DFT results

rev-vdW-DF2 predicts that COOH adsorbed on Ir(111) precovered with 2.5 Me-amd per nm² (1.61 nm² cell, Me-amd: N,N'-dimethylacetamidinate) has a minimum bond length from adsorbed-species carbon to surface iridium of 2.04 Å, a longest O-C bond length in the adsorbate of 1.37 Å and an O–H bond distance in the adsorbate of 0.99 Å.
PBEsol ΔSCF on r²SCAN+rVV10 geometries predicts that a Hf atom (bonded to 4 N, and to F of the surface) of intact adsorbed Hf(NEtMe)4 on α-cristobalite SiO2(101) at a surface fluorine coverage of 4.9 nm⁻² (coverage 0.61 per nm²) (remark: not checked against measurements; less sure for a transition metal in a compound) has a Hf 4f7/2 XPS chemical shift vs. Hf bonded to 4 N in TEMAHf vapor of 1.12 eV.
rev-vdW-DF2 gives the band of the symmetric Mo-Cl stretch of Cl bonded to Mo and Ru (one mode per cell) at the reacting site after the step MoCl3* → MoCl2* + Cl* (earlier: MoCl5 dissociates at its bond to Cl, then the fragment gives Cl to the face) on bare Ru(0001) (1.0 nm² cell) (remark: other bonds also changed, which the equation doesn't show; the product may have lower forms) a ⟨d⟩ of the stretching bonds of 2.355 Å.
HSE06 predicts that Nb on Hf's site next to Si on Hf's site in monoclinic HfO2 (P21/c) (net spin 1 μB at charge 0 and 2 μB at charge -1, in a metastable form at charge -1) (remark: such values missed their lab check) has a Franck–Condon shift dFC in charge state 0, from the geometry of charge state -1 of 0.90 eV, a Huang–Rhys factor on the q = 0 potential energy surface, starting from the q = -1 structure of 16, an effective phonon energy ħΩ in charge state 0, along the 0/-1 configuration coordinate of 49 meV, a Franck–Condon shift dFC in charge state -1, from the geometry of charge state 0 of 0.85 eV, a Huang–Rhys factor on the q = -1 potential energy surface, starting from the q = 0 structure of 16 and an effective phonon energy ħΩ in charge state -1, along the 0/-1 configuration coordinate of 46 meV.
HSE06 ΔSCF on r²SCAN+rVV10 geometries predicts that a C atom (bonded to 3 H and C; one of 2 alike) of intact adsorbed ZnEt2 on hydroxylated (-111) surface of monoclinic ZrO2 with 4.5 bridging OH groups per nm² (coverage 0.75 per nm²) (remark: not checked against measurements; a bond of the surface opens) has a C 1s chemical shift with respect to C bonded to 3 H and C in diethylzinc vapor of -1.41 eV.
HISS predicts that bismuth incorporated on the aluminum sublattice in α-Al₂O₃ (R-3c, #167) (total magnetic moment 1 μB for q = -1 and 0 μB for q = -2) (remark: such values missed their lab check) has a vertical optical ionization energy, electron to the conduction band, initial charge state -2 of 3.17 eV and a vertical transition energy for radiative hole capture, initial charge state -2 of 6.28 eV.
r²SCAN+rVV10 predicts that a t-ZrO2 (101) slab in vacuum (P42/nmc, 6 cation layers) (indexed on a 3.6 × 3.6 × 5.2 Å cell, bare, doped with 1 Nb for Zr and 1 N for O per 45 Å² cell, dopants in the second cation layer) (remark: this method missed its lab check) has an E_seg, energy with the dopant at the segregated site minus that with it at the film center of -0.114 eV per Nb.
r2SCAN predicts that the (60-61) twin boundary in WC-type TaN (remark: a lower structure may exist) has a closest N-N approach of 2.73 Å, a minimum N–Ta separation of 2.04 Å and a closest Ta-Ta approach of 2.74 Å.
optB88-vdW//rev-vdW-DF2 predicts that WCl6 adsorbed on the silicon-terminated (112) face of tetragonal WSi2 already carrying 14.5 silicon adatoms per square nanometer (1.24 nm² cell) (remark: the same calculation in rev-vdW-DF2 missed its lab check on clean surfaces; the layer rearranges into a lower form than its reference; an adsorbed state may be short-lived; the search may have missed a lower arrangement of the layer) has an E_ads (negative if bound) of -2.39 eV and a ΔΔE_ads vs. clean surface (positive = weaker binding) of 0.02 eV.
HSE06 on r²SCAN geometries gives a Zn atom (bonded to 4 O; 2.29 Å from the defect) at interstitial H (charge +1; as a hydroxyl; nearest metals Zn at 2.3 Å, In at 2.6 Å, In at 2.6 Å, In at 2.6 Å and In at 3.0 Å) in non-crystalline In–Ga–Zn oxide with [In]:[Ga]:[Zn] = 3:1:1 (remark: such values missed their lab check; a learned potential made the glass; the structure isn't a minimum in HSE06; includes a lasting rearrangement of the glass) a zinc-67 quadrupolar coupling C_Q of 17.6 MHz.
r2SCAN predicts that the antipolar Pbca phase of HfO2 with Y substituted on 12.5% of the cation sites and 3.12% of the O sites vacant for charge compensation (clamped to the polar phase's (111) plane at +2% biaxial strain, in its own lowest orientation, one quasi-random Hf28Y4O62 cell) (remark: not checked against measurements) has a relative energy (polar Pca2_1 film = 0) of -11.7 meV per formula unit.
r²SCAN with HSE06 band edges predicts that P_Zn in ordered Mg0.25Zn0.75Se (P-43m) (an ordered alloy, in the growth that favours it most, with chemical potentials relative to the elements of 0 eV for P and -1.35 eV for Zn) (remark: an unsure finite-size correction; not checked against measurements) has a defect formation energy of the +3 charge state for EF at the valence band edge of 0.13 eV.
r²SCAN ΔSCF on r²SCAN+rVV10 geometries gives a surface Zn atom (bonded to O and 2 F, and to N of the adsorbate; 0.2 Å below the adsorbate-free surface's top heavy atom) beside intact adsorbed pyridine on fluorinated hexagonal (wurtzite) ZnO(10-10) with a surface F density of 11.9 nm⁻² (coverage 0.75 per nm²) (remark: its lab check passed, but had no case like this; the surface is metastable, as it has a lower form; its calibration, in a metal, may not carry over; a bond of the surface opens) a Zn 2p3/2 binding energy (referenced to the vacuum level of the adsorbate-free surface, calibrated to one measured line) of 1028.32 eV.
HSE06 ΔSCF on r²SCAN geometries predicts that the O_N-Sc_Al complex in AlN (charge +1, atom: Sc with 3 N at 2.02 to 2.06 Å and 1 O at 2.10 Å, part of the defect) (remark: such values missed their lab check, which had only other elements) has a Sc 2p XPS chemical shift vs. Sc on the Al site (q = 0) of 1.13 eV.
r2SCAN predicts that an O atom (bonded to 1 In and 3 Ga; to 3 Ga without the defect; 3.33 Å from the defect) at an O vacancy (charge +2; the missing O was bonded to 3 Ga; nearest metals Ga at 1.8 Å, Ga at 2.3 Å, Ga at 2.4 Å, Ga at 2.5 Å and In at 3.5 Å) in amorphous indium gallium oxide with an atomic In:Ga ratio of 1:5 (remark: such values missed their lab check; a learned potential made the glass) has a ¹⁷O quadrupole coupling constant (C_Q) of 2.45 MHz and a ηQ of 0.77.
r²SCAN+rVV10 gives a gain peak (mostly the C-H stretch of CH3 bonded to N; the lower in wavenumber of 2 such) in the infrared difference spectrum (after less before, reacting groups only, field normal to the surface, 20 cm-1 line width) of the step SiMe3(NMe2) → SiMe3* + NMe2* on adsorbate-free Rh(111) (1.0 nm² cell) (remark: not checked against measurements; the product may have lower forms) a ΔIIR gained per cell (equal-height single line) of 1.6 km/mol.